pristine (10$\bar{1}$0) surface of wurtzite ZnO, ordered monolayer of C6H6O (R-OH → RO* + H*, R = phenyl, H* on a surface anion) | optB88-vdW on rev-vdW-DF2 geometries (remark: not checked against measurements; a small difference, which magnifies errors) | grafting energy per additional molecule between grafting densities of 2.39 and 2.98 nm⁻² (negative = favourable) -2.5 eV | grafting energy per additional molecule between grafting densities of 2.98 and 3.98 nm⁻² (negative = favourable) -1.0 eV
anatase TiO$_2$:In,Sb (1 In and 1 Sb at Ti sites, 16-formula-unit cell), lowest-energy configuration found, zero stress, space group P1 | r2SCAN+rVV10 (remark: not checked against measurements) | ⟨Ti–X⟩ bond length 1.948 Å | Ti effective coordination number 5.9 | ⟨Sb–X⟩ bond length 1.964 Å | Sb effective coordination number 6 | ⟨In–X⟩ bond length 2.100 Å | In effective coordination number 5.9
amorphous gallium zinc oxide with an atomic Ga:Zn ratio of 1:5, Zn atom (bonded to 4 O; 3.78 Å from the defect) at an O vacancy (charge +2; the missing O was bonded to 1 Ga and 2 Zn; nearest metals Ga at 2.4 Å, Zn at 2.7 Å, Zn at 2.7 Å, Zn at 2.7 Å and Zn at 2.8 Å) | LAK on r2SCAN geometries (remark: such values missed their lab check; a learned potential made the glass) | ⁶⁷Zn quadrupolar coupling constant C_Q 29.3 MHz
additional Br atom in a-Ta$_{36}$Si$_{14}$N$_{50}$, not ZPE-corrected, mean across cells | DFT-r2SCAN (remark: not checked against measurements; a most stable site has a host atom moved to another place, and a lower one may have been missed; the glass itself settled at a site, which makes this unsure; a learned potential made the glass) | absorption energy per atom at the most stable site relative to Br$_2$ gas 0.04 eV
otherwise H-covered diamond(001)-2×1, reaction CH3* + H* → CH4(g) (recombinative desorption) at the two atoms of one dimer (C-CH3 and C-H), 1.01 nm² cell | HSE06-D3(BJ)//r2SCAN+rVV10 (remark: r2SCAN+rVV10 missed its lab check on barriers; a higher saddle may lie on the way; the saddle covers only part of the step) | reaction barrier 4.17 eV | reverse barrier from the adsorbed products 1.18 eV
the reaction Al(C2H5)I2* → AlI2* + C2H5* on Al-terminated D023-ZrAl3(110) | r2SCAN+rVV10//rev-vdW-DF2 (remark: this method puts whole depositions too far uphill) | ΔE of reaction with adsorbates at infinite separation 0.14 eV
theta-Al$_2$O$_3$, N-vacancy pair (N$_\text{O}$–V$_\text{Al}$), charge -1, spin 1/2, on the Al site with 4 O at a mean 1.77 Å and the O site with 3 Al at a mean 1.79 Å, about C1 symmetry, nucleus: Al with 3 O at 1.74 to 1.78 Å and 1 N at 1.89 Å, 1.89 Å from the atom with the most spin | DFT-HSE06 (remark: this charge is never the stable one; the isotropic part lacks core polarization) | smallest-magnitude principal component of A(²⁷Al) -11.2 MHz | principal ²⁷Al hyperfine coupling of second-largest magnitude -17.5 MHz | aluminum-27 A-tensor principal value with the largest magnitude -18.6 MHz
ZrC in Fm$\bar{3}$m, No. 225, vacancy-assisted Sc migration, on the Zr sublattice, in a pair with one Zr vacancy | optB86b-vdW on r2SCAN geometries (remark: not checked against measurements; a lower path may be missing; activation energies built on it missed their lab check) | E$_m$ (3D) 5.40 eV | highest transition-state energy among the impurity hops, referenced to the ground-state impurity–vacancy complex 4.19 eV
Ga$_2$O$_3$ in the amorphous phase, Ga atom (bonded to 4 O; 3.59 Å from the defect) at interstitial H (charge -1; as H on metal; nearest metals Ga at 1.7 Å, Ga at 1.8 Å, Ga at 2.6 Å, Ga at 2.9 Å and Ga at 3.2 Å) | HSE06 on r2SCAN geometries (remark: such values missed their lab check; a learned potential made the glass; usually not the lowest form at this charge) | gallium-71 quadrupolar coupling C_Q -20.7 MHz
reaction HCOOH* → HCO* + OH* on Ru(10-15) precovered with 1.2 dmpd per nm², 1.69 nm² cell, dmpd: 2,4-dimethylpentadienyl | harmonic transition-state theory on RPBE//rev-vdW-DF2 | log10 k$_{fwd}$ (s⁻¹) at 200 °C 8.8 | log10 k$_{fwd}$ (s⁻¹) at 300 °C 9.6 | log10 k$_{fwd}$ (s⁻¹) at 400 °C 10.1 | log10 of the reverse rate constant in s⁻¹ at 300 °C, per site at unit coverages 1.7
aqueous reaction HF + H10F2N4Si4 (SMILES F[Si]1(F)N[SiH2]N[SiH2]N[SiH2]N1) → SiF3(NHSiH2NHSiH2NHSiH2NH2), in pure water, 1 M undissociated molecules, continuum solvation only | LC-ωPBE-D3(BJ)/SMD//B3LYP-D4 (remark: checked against only a few measurements; the continuum hydrates HF too weakly) | ΔG of reaction (25 °C) -25.0 kJ mol⁻¹
HCOOH* dissociation to HCO* + OH* on Ir(111) with 1.9 acac/nm² preadsorbed, 1.61 nm² cell, acac: acetylacetonate | harmonic transition-state theory on r2SCAN+rVV10//rev-vdW-DF2 (remark: the same calculation in rev-vdW-DF2 missed its lab check on clean surfaces' barriers; any barrier to entering the layer is left out) | common logarithm of the reaction probability per surface collision from the gas phase at 300 °C, layer blocking not included 0.0
(101) face of alpha-cristobalite (SiO$_2$) bearing 4.9 NH$_2$ groups per square nanometer, N atom (in C6H18N3Zr; bonded to 2 C and Zr; one of 3 alike) of the adsorbed product of the step N-H* + Zr(NMe2)4 → N-Zr(NMe2)3* + HNMe2, coverage 0.61 × 10¹⁴ cm⁻² | HSE06 ΔSCF on r2SCAN+rVV10 geometries (remark: not checked against measurements; one of several forms of this termination; the surface is metastable, as it has a lower form; the product may have lower forms) | N 1s core-level shift relative to N bonded to 2 C and Zr in gas-phase Zr(NMe2)4 -0.98 eV
3C-SiC, Ag replacing Si (Ag$_\text{Si}$), 3C polytype, charge -1, spin 1, about C3v symmetry, nucleus: C with 4 Si at 1.87 to 1.90 Å, 2.92 Å from the atom with the most spin, mean of 6 alike | PBEsol on HSE06 geometries | ¹³C isotropic hyperfine parameter a$_{iso}$ 8.08 MHz | anisotropic ¹³C HFC A$_{aniso}$ (A∥ = A$_{iso}$ + 2A_aniso) 2.03 MHz | Voronoi spin population of the atom 0.038 electrons
TaN in P-6m2, Au migration by the vacancy mechanism, on N's site, paired with a vacancy of N, rich limits set by the pure elements or spontaneous vacancies, ignoring other compounds | RPBE on r2SCAN geometries (remark: the same calculation in r2SCAN missed its lab check; may not be converged with the cell's size; diffusion in real samples may be far faster) | diffusion activation energy at the equilibrium vacancy concentration under Ta-rich conditions 5.13 eV | diffusion activation energy at the equilibrium vacancy concentration under N-rich conditions 7.02 eV
GeCl$_2$(OCH$_3$)$_2$ + CH$_3$OH → GeCl(OCH$_3$)$_3$ + HCl (gas-phase protonolysis) | ωB97X-D3(BJ) | entropy change of the reaction at 298 K and 1 bar -16.4 J/(mol K) | ΔZPE_rxn -9.8 kJ mol⁻¹